Simulation summary

A substitutional Ga impurity at the Al site (Ga_Al) in BaAlGe in P-6m2 (+2.25% biaxial strain in the (0001) plane (indexed on the ordered cell), 1 in 8) was studied in DFT (PBE), where its D(E) averaged from about 0.4 eV below to about 0.4 eV above EF equals 0.554 states/eV per atom. A substitutional Fe impurity at the Ru site (Fe_Ru) in FeSi-type ruthenium monosilicide (on 1 of 32 sublattice sites) was studied in PET-OMat-S (machine-learned potential), where its energy of substitution equals 0.38 eV. Within DFT (LDA), a substitutional Ta impurity at the Zr site (Ta_Zr) in t-zirconium(IV) oxide (25% Ta doping) (remark: doubtful: the moment doesn't fit the electron count, so bands are partly filled on this k-mesh) is found to have a total magnetic moment per cell of 0.767 Bohr magnetons and a largest on-site spin moment of 0.239 Bohr magnetons. A substitutional Sn impurity at the Si site (Sn_Si) (site 4 of 6) in IrNiSi2 in Pmm2 (8.33% Sn doping) was studied in DFT (PBE), where its D(E) averaged from about 0.4 eV below to about 0.4 eV above EF equals 0.326 states/eV per atom. Within MACE-MPA-0+D3(BJ) (machine-learned potential), a freestanding sheet of Mo2SeS3 in Cm (2 ML) is found to have a cleavage energy of 0.57 J m-2. The (10-10) surface of hexagonal LaCl3 in P63/m (13.2 Å film) was studied in hybrid DFT (HSE06), where its CBM depth below vacuum equals 2.85 eV. A freestanding sheet of Sb4SSe2Te3 was studied in DFT (PBEsol) (remark: doubtful), where its ionisation energy equals 5.25 eV. A freestanding sheet of Ga2SeS in P3m1 (2 ML) was studied in PBE+D3(BJ) (remark: doubtful), where its ionisation energy equals 5.95 eV.